| Formula | Space group | Functional | Result | experiment |
|---|---|---|---|---|
| rhombohedral HfMgO3 | R-3, rhombohedral | HSE | calculated min. direct gap 6.78 eV; calculated E_g^SOC 6.74 eV | - |
| monoclinic Bi2O11Te4 | C2/c, monoclinic | r2SCANh | calculated min. direct gap 4.20 eV; calculated E_g^SOC 3.68 eV; D_calc 6.94 g/cm³; formation energy ΔE_cp relative to the most competing phases -12 meV per atom | Bi2O11Te4 (chekhovichite, P21): density = 6.88 g/cm³ (measured specific gravity) |
| monoclinic La4O9Sr3 | Cc, monoclinic | HSE | calculated min. direct gap 5.36 eV; calculated E_g^SOC 5.33 eV; D_calc 6.14 g/cm³; formation energy ΔE_cp relative to the most competing phases 59 meV per atom | - |
| Au2SiO3 | Cmcm | HSE | calculated min. direct gap 2.25 eV; calculated E_g^SOC 1.72 eV | - |